DFT results

Mn3Fe (Immm); r2SCAN+rVV10, by a search for non-collinear orders; net moment with spins free to turn 0.00 μB per formula unit
MnCo₃Ge₂ (P-3m1, trigonal); r2SCAN, by a search for non-collinear orders; net moment with spins free to turn 6.09 μB per formula unit